SevenNet-0 (machine-learned potential) gives O4TiV (space group Pmc2_1) (ε_biax = -0.75% in the (001) plane) a V/N of 16.8 Å³ per atom. HSE06 gives Cd3Hg2S4Se (space group I-4m2) a V/N of 26.4 Å³ per atom. PET-MAD-S 1.6 (machine-learned potential) gives C4GeS2SiTi8 (space group Imm2) (at p = 8 GPa) a V/N of 12.2 Å³ per atom. GFN1-xTB (tight binding) predicts that S2Se2TiW (space group P-6m2) (ε_biax = -2.4% in the (0001) plane) (remark: doubtful: it relaxed to a cell whose proportions differ from the given one's by over 8%) has a V/N of 17.0 Å³ per atom.